HSE06 gives C on B's site next to C on N's site in h-BN [P63/mmc] (at the measured lattice, charge +1, spin 1/2, about C2v symmetry, nucleus: B with 3 N at 1.43 to 1.48 Å, 3.78 Å from the atom with the most spin, mean of 2 alike) (remark: in a test radical the isotropic part was over 25% off the all-electron value) a principal ¹¹B hyperfine value (smallest in size) of -2.54 MHz, a principal ¹¹B hyperfine value (middle in size) of -3.93 MHz, a principal ¹¹B hyperfine value (largest in size) of -4.89 MHz and a core-polarization part of the isotropic ¹¹B hyperfine coupling of 0.66 MHz.
HSE06 predicts that a boron–phosphorus defect pair (BGa–PN) in wurtzite gallium(III) nitride (charge +1, spin 1/2, about Cs symmetry, nucleus: B with 3 N at 1.57 to 1.58 Å and 1 P at 2.15 Å, part of the defect, 2.15 Å from the atom with the most spin) (remark: this charge is never the stable one; in a test radical the isotropic part was over 25% off the all-electron value) has a principal ¹¹B hyperfine value (smallest in size) of -13.4 MHz, a principal ¹¹B hyperfine value (middle in size) of -27.5 MHz, a principal ¹¹B hyperfine value (largest in size) of -27.6 MHz and a core-polarization part of the isotropic ¹¹B hyperfine coupling of -3.26 MHz.